| compound | symmetry | method | lowest optical phonon at the zone centre (negative if imaginary) [cm⁻¹] |
|---|---|---|---|
| V₃W₂Mo₃ | Immm, orthorhombic | PBEsol | 105.1 |